[DFT-r2SCAN] YSc4GaN6 (P2/m), +1.5% uniaxial strain parallel to [100]: longest distance from N to its first shell of neighbours = 2.411 Å, mean transverse strain = -0.276 %
[DFT-r2SCAN] Mo2RhCu5 (Amm2), same cell size and shape as Mo2RhCo5: density of states within about 0.2 eV of the Fermi level = 0.637 states/eV per atom
[SevenNet-0 (machine-learned potential)] CuSbAs2 (I-42d): lowest optical phonon at the zone centre (negative if imaginary) = 24.09 cm⁻¹
[MACE-MPA-0 (machine-learned potential)] MnIr2In4 (R-3m) (remark: not the ground state): lowest optical phonon at the zone centre (negative if imaginary) = 46.38 cm⁻¹
[PET-OMat-S (machine-learned potential)] Ir2CoNiAl4 (P4mm): volume = 12.8 Å³/atom
[rSCAN] MoTeSe (Pmn21): density of states within about 0.2 eV of the Fermi level = 0.352 states/eV per atom
[DFT-r2SCAN] Rb2PdNiH6 (P-3m1), same cell size and shape as K2PdNiH6: mean distance to the nearest neighbour = 1.865 Å, mean distance from the Rb site to its 18 nearest neighbours = 3.179 Å
[mBJ] PbGeTeO6 (P-6c2), same cell size and shape as BaGeTeO6: hole mass (harmonic mean over directions) = 0.795 m_e
[DFT-PBEsol] Ti2Rh (I4/mmm): density of states within about 0.2 eV of the Fermi level = 0.476 states/eV per atom, mean Fermi velocity = 4.112 10⁵ m/s
[DFT-PBEsol] Ba4WSnO8 (P4/mmm): density of states within about 0.4 eV of the Fermi level = 0.221 states/eV per atom
[DD-r2SCANH] NaMgSbI6 (P312): calculated smallest direct gap = 3.469 eV
[DFT-PBEsol] NiAu2 (C2/m), at 4 GPa: net magnetic moment = 0.09 μB/atom